Computed values

| Crystal | Symmetry | System | Functional | Remark | Result |
|---|---|---|---|---|---|
| Cd2Be5S7 | R3m | - | DFT (PBEsol) | - | electron effective mass 0.46 m_e |
| Ta4Mo3 | I4/mmm | - | r2SCAN meta-GGA | - | formation energy -0.17 eV/atom |
| NiSi (nickel monosilicide) | Pmmn | [010], [100] shear strain component = +5.4% | MS2 | - | density of states within about 0.2 eV of the Fermi level 0.263 states/eV per atom; mean Fermi velocity 5.800 10⁵ m/s |
| Kr (krypton) | Fm-3m | - | HSE06+D3 | - | volume 55.2 Å³/atom |
| CF2O3S2 | P3121 | - | rev-vdW-DF2 | doubtful | electron effective mass 3.41 m_e |
| RbLiMoO4 | P31c | - | HSE06 hybrid DFT | - | volume 18.5 Å³/atom |
| Ba2UMnO6 | Fm-3m | - | SOGGA11 | - | formation energy -2.29 eV/atom |
| UFe2P2 | P4/nmm | - | DFT-LDA | - | magnetic moment 0.00 μB/atom |
| Y2Ga2Ge2N | I4/mmm | at 2.5 GPa | r2SCAN-L | - | density of states within about 0.2 eV of the Fermi level 0.344 states/eV per atom |
| NpAlGa | P6/mmm | P6/mmm order with 20% unlike pairs | PET-OMat-S (machine-learned potential) | - | volume 19.0 Å³/atom |
| TiSi2O6 | C2 | - | rSCAN | doubtful | electron effective mass 6.48 m_e |
| ZrNiSi3 | Cmmm | - | HISS+SOC | - | calculated band gap 0.00 eV |
| C5H3BrN2Te2 | P1 | at 4 gigapascals | r2SCAN+D3(BJ)-ATM | doubtful | electron effective mass 0.29 m_e |
| C4H3Cl2NS | P21/c | at 6 gigapascals | MS2 | - | hole mass (harmonic mean over directions) 1.721 m_e |
| BaSc2Te4O12 | P-1 | -2.4% strain applied along the [100] axis | DFT (PBEsol) | - | calculated smallest direct gap 3.411 eV |
| PbSnZnTe3 | I4mm | - | HSE06 hybrid DFT | doubtful: it includes the strain energy of another functional's geometry | formation energy -0.29 eV/atom |